HSE gives Sn incorporated on the S sublattice (Sn(S)) in PtS (platinum(II) sulfide) in P42/m (on 1 of 16 sublattice sites) a substitutional energy of 2.38 eV.
DFT-LDA gives Ta incorporated on the W sublattice (Ta(W)) (site 5 of 5) in MoW5N6 in P3m1 (on 1 of 20 sublattice sites) (remark: doubtful: it includes the strain energy of another functional's geometry) a substitutional energy of -1.03 eV.
r2SCAN+D4 predicts that Cs incorporated on the Ba sublattice (Cs(Ba)) in GaZnBa in P63/mmc (on 1 of 8 sublattice sites) has a substitutional energy of 1.81 eV.
PET-OMat-S (machine-learned potential) predicts that Al incorporated on the Zn sublattice (Al(Zn)) in ZnRu2La6 in C2/m (on 1 of 4 sublattice sites) has a substitutional energy of -0.03 eV.
HSE gives B incorporated on the N sublattice (B(N)) (next to 2 Hf, 2 Nb and 2 Ti) in NbTi2HfN4 in Cmmm (on 1 of 16 sublattice sites) a substitutional energy of 1.71 eV.
PET-OMAD-S (machine-learned potential) predicts that Zr incorporated on the Y sublattice (Zr(Y)) (next to 3 S, 1 Se and 2 Si) in Y4SiSeS2 in P2/m (on 1 of 16 sublattice sites) has a substitutional energy of 0.92 eV.
OFR2 predicts that Ge incorporated on the In sublattice (Ge(In)) in Al4InAu3Ca2 in P-4m2 (on 1 of 4 sublattice sites) (remark: doubtful: it includes the strain energy of another functional's geometry) has a substitutional energy of -0.12 eV.
r²SCAN predicts that S incorporated on the O sublattice (S(O)) in Bi2YbO4I in P4/mmm (on 1 of 16 sublattice sites) (remark: doubtful: two programs disagree under PBEsol) has a substitutional energy of 3.41 eV.
PET-OMat-S (machine-learned potential) predicts that Se incorporated on the Te sublattice (Se(Te)) (site 3 of 3) in SnHfS2Te2 in Cm (on 1 of 12 sublattice sites) has a substitutional energy of -0.59 eV.
vdW-DF2 predicts that Ga substituting for Al (next to 2 Co and 6 Fe) in FeCoAl2 in Pmma (1 in 16) (remark: doubtful: it includes the strain energy of another functional's geometry) has a substitutional energy of 0.93 eV.
GGA-PBEsol predicts that Nb incorporated on the Mo sublattice (Nb(Mo)) (site 1 of 2) in alpha-nickel molybdate in C2/m (on 1 of 4 sublattice sites) has a substitutional energy of -1.20 eV.
r2SCAN+D3(BJ)-ATM gives N incorporated on the O sublattice (N(O)) in SrZnO2 (strontium zinc oxide) in P3121 (on 1 of 18 sublattice sites) a substitutional energy of 4.92 eV.
N12 predicts that Zr incorporated on the Nb sublattice (Zr(Nb)) in 2H-niobium diselenide (on 1 of 8 sublattice sites) (remark: doubtful: it includes the strain energy of another functional's geometry) has a substitutional energy of -0.37 eV.
PET-OMat-S (machine-learned potential) gives Sc substituting for Hf in Hf3Zr3RhSb2 in P31m (1 in 9) a substitutional energy of -0.13 eV.
r²SCAN predicts that Se incorporated on the Sb sublattice (Se(Sb)) (site 6 of 6) in Al5InSb6 in Pm (on 1 of 12 sublattice sites) has a substitutional energy of 0.21 eV.
GGA-PBEsol predicts that Bi incorporated on the Sb sublattice (Bi(Sb)) (site 3 of 3) in CuPd3Sr2Sb4 in P-4m2 (on 1 of 16 sublattice sites) has a substitutional energy of 0.52 eV.
TM gives Al incorporated on the Ge sublattice (Al(Ge)) (site 1 of 5) in Sn5Ge5Si2 in P3m1 (on 1 of 15 sublattice sites) (remark: doubtful: it includes the strain energy of another functional's geometry) a substitutional energy of 0.53 eV.
r²SCAN predicts that Ge incorporated on the Bi sublattice (Ge(Bi)) in BiLi2CsBr6 in R-3 (on 1 of 4 sublattice sites) has a substitutional energy of 1.63 eV.
HSE gives Ba substituting for Na (12-fold site) in Na2Ge3P3 in P-1 (1 in 8) a substitutional energy of -0.28 eV.
rev-vdW-DF2 predicts that Cl substituting for S (site 2 of 2) in Hf5S4Se6 in P-1 (1 in 8) has a substitutional energy of -0.10 eV.
SevenNet-l3i5+D3(BJ) (machine-learned potential) predicts that Se substituting for O (3-fold site) in K2Li2RhO4 in C2/m (1 in 16) has a substitutional energy of 2.88 eV.
HSE gives Au substituting for Pt in Ba3PtAs4 in C2/m (1 in 5) (remark: doubtful: the k-mesh, or the interpolation on it, may be too coarse) a substitutional energy of 1.33 eV.
GGA-PBEsol gives Bi incorporated on the In sublattice (Bi(In)) in chalcopyrite copper indium sulfide (on 1 of 8 sublattice sites) a substitutional energy of 1.40 eV.
HSE predicts that Sn substituting for Si in Ti2SiN in P63/mmc (1 in 8) has a substitutional energy of 1.10 eV.